First-principles data

CH2NC adsorbed on Mo(111); rev-vdW-DF2 (remark: this method missed its lab check); E$_{f}$ [CH$_{4}$(g)/NH$_{3}$(g)/H$_{2}$(g) reference] 1.90 eV
solid Hf(C13H21)(C7H7) (C13H21 has SMILES CC(C)(C)c1cc[c-](C(C)(C)C)c1, C7H7 has SMILES C1=CC=C[CH-]C=C1), molecular solid, space group: P21/c, formula units per primitive cell: 4, packing: hypothetical, from the Zr analog; rev-vdW-DF2; calculated density 1.747 g/cc; unique-axis cell parameter 9.881 Å
H_i in amorphous InGaZnO$_{4}$ with a low mass density of 5.53 g/cm³, mean value over samples; DFT-HSE06 (remark: a learned potential made the glass; not checked against measurements; the RPA puts such levels lower in energy); +1/-1 charge-state transition level measured downward from the CBM (each charge at its preferred site, non-hydride configurations excluded at -1) -0.73 eV
the gas-phase reaction Mg(OiPr)2 → Mg(OH)(OiPr) + propene; CCSD(T)//PBE0-D3(BJ) (remark: not checked against measurements); single-step enthalpy barrier at 298 K 263.6 kJ/mol
tungsten monocarbide (WC) in P-6m2, substitutional Mo on the W site, rich limits from the elemental reference phases or the onset of spontaneous vacancy formation, neglecting secondary compound phases; optB86b-vdW on r²SCAN geometries (remark: not checked against measurements); solution energy of Mo under W-rich conditions, relative to bulk Mo 0.04 eV; solution energy of Mo under C-rich conditions, relative to bulk Mo -0.45 eV
iridium (Ir) in Fm-3m, Ir self-interstitial, two Ir atoms sharing one Ir site, pair axis roughly ∥ ⟨100⟩; RPBE (remark: not checked against measurements); formation energy 7.98 eV
Na + Ca system (two neutral atoms in free space), lowest-lying state found, central collision (b = 0), energy in the centre-of-mass frame; scalar-relativistic MP2 (remark: not checked against measurements); distance of closest approach r$_{0}$ at E = 1000 eV 0.4063 Å; distance of closest approach r$_{0}$ at E = 3000 eV 0.2468 Å
an isolated pair of neutral He and Ba atoms, lowest electronic state found, the interaction energy over the bare nuclei's repulsion; scalar-relativistic r²SCAN (remark: not checked against measurements); Coulomb screening factor for atoms 2.4 Å apart 0.000677; Coulomb screening factor for atoms 2.6 Å apart 0.000538; Coulomb screening factor for atoms 2.8 Å apart 0.000460; Coulomb screening factor for atoms 3 Å apart 0.000405; Coulomb screening factor for atoms 3.25 Å apart 0.000339; Coulomb screening factor for atoms 3.5 Å apart 0.000270
face-centred cubic aluminum (111) with a thin melt-quenched TaN cap layer, layer atom density 43 per nm², sample mean (N = 2), simulation cell area 111 Å²; LAK + Boltzmann transport (remark: the same calculation in r2SCAN missed its lab check; a learned potential made the layer); drift-momentum loss fraction 1 − p on electron scattering (specular = 0) 0.942; excess resistivity × film thickness per surface, thick-film limit 9.10 μΩ cm nm
aqueous [NbO(C$_{2}$H$_{4}$NO$_{2}$)(OH)$_{2}$(H$_{2}$O)] complex, distorted octahedral, singlet, ligand bound by 1 amine N and 1 carboxyl O; ligand, in any protonation state: glycinate; ωB97M-V/SMD//B3LYP-D4 with no outer waters; HOMO level -10.399 eV; ε$_{LUMO}$ (orbital may be diffuse) 0.698 eV; solvation energy from a continuum solvent model -145.6 kJ/mol; molecular electric dipole moment 9.71 D
TiN(111) covered by 2/3 ML O + 1/3 ML OH, both on the N sites that continue the bulk lattice, N atom (in C6H18HfN3; bonded to 2 C and Hf; one of 3 alike) of the adsorbed product of the step O-H* + Hf(NMe2)4 → O-Hf(NMe2)3* + HNMe2, surface coverage 1.08 nm⁻²; r²SCAN ΔSCF on r²SCAN+rVV10 geometries (remark: its lab check passed, but had no case like this; an idealized termination; the product may have lower forms); N 1s core-level shift excluding final-state screening, relative to the same line of the substrate -0.51 eV
wet-etch reaction in which aqueous F⁻ breaks the Si-Si bond of silicon modeled as a SiH$_{2}$(OH)-Si(OH)$_{3}$ cluster, with 3 extra explicit water molecules and 1 M etchant, via an associative route; r²SCAN-D4/SMD//B3LYP-D4 (remark: this method missed its lab check; the change with temperature is unreliable); per-bond log10 TST rate (rate in s⁻¹) for 1 M etchant at T = 80 °C 0.0